DFT results

PBEsol on r2SCAN+rVV10 geometries predicts that Ti-site co-substituted CaTiO3 perovskite (1 Y + 1 Nb, 8-f.u. cell) (stress-free P1 cell, most stable ordering found, pseudocubic frame with a ≤ b ≤ c) (remark: not checked against measurements) has a site-averaged aa component of the Nb Born effective charge tensor of 7.77 e, a site-averaged b-axis Born effective charge of niobium of 7.70 e, a mean niobium Born dynamical charge along c of 6.31 e, a site-averaged aa component of the Y Born effective charge tensor of 4.68 e, a site-averaged b-axis Born effective charge of yttrium of 4.73 e and a mean yttrium Born dynamical charge along c of 4.58 e.